Computed values

We ran HSE06 on Y$_4$Bi$_2$O$_9$ (#12) and found that its calculated least direct gap is 4.08 eV. We ran r²SCAN on TlVF$_6$ (#148) and found that its density is 4.83 g/cm³, its energy above competing phases is 19 meV/atom and its cohesive energy is 4.27 eV/atom. We ran r2SCAN+rVV10 on CuSeS (#198) and found that its energy of formation is -0.16 eV per atom. We ran r2SCAN+rVV10 on Cr$_2$CF$_2$ (#186) and found that its net moment is 0.00 μB per atom. When Fe$_3$IrSb$_8$ (#10) is calculated with r²SCAN (remark: the magnetic order is undecided), the largest atomic moment is 2.12 μB, the magnetisation is 0.11 T, the size of the spin polarisation at Fermi level is 8 % and the lead of parallel spins over the best other order is -24 meV per magnetic atom. When LuNi2Ge2 (I4/mmm) is calculated with r²SCAN, the energy of formation is -0.65 eV per atom. When LuHg$_2$F$_7$ (#44) is calculated with r²SCAN, the density is 9.38 g/cm³ and the cohesive energy is 3.77 eV/atom. When Rb2CoMn2S4 (C222) is calculated with r²SCAN, the volume is 23.6 Å³ per atom. We ran GGA-PBE on hexagonal Laves phase CaMg$_2$ and found that its energy of formation is -0.12 eV per atom. Measurements on it find a formation enthalpy of -39.3 kJ/mol. We ran r²SCAN on TiVPd$_2$Ga$_2$ (#194) and found that its density is 8.20 g/cm³, its energy above competing phases is 35 meV/atom, its cohesive energy is 4.41 eV/atom and its states at Fermi level is 0.60 per eV per atom. When CuNbO$_3$ (#12) (without spin polarization) is calculated with r²SCAN, the density is 4.71 g/cm³ and the cohesive energy is 5.90 eV/atom. When CsMnF$_4$ (#127) is calculated with r2SCAN+rVV10, the density is 4.42 g/cm³, the energy above competing phases is 7 meV/atom and the cohesive energy is 4.35 eV/atom. When Ba$_2$I$_2$O$_3$ (#164) is calculated with r2SCAN+rVV10, the density is 4.53 g/cm³, the energy above competing phases is 96 meV/atom and the cohesive energy is 4.31 eV/atom. We ran HSEsol on Cs3BiSe3 (P213) and found that its volume is 42.0 Å³ per atom. We ran r²SCAN on Sr3Al2Ge3 (P-62m) and found that its net moment is 0.00 μB per atom. We ran r²SCAN on SrMg$_2$Rh$_2$ (#139) and found that its net moment is 0.00 μB per atom.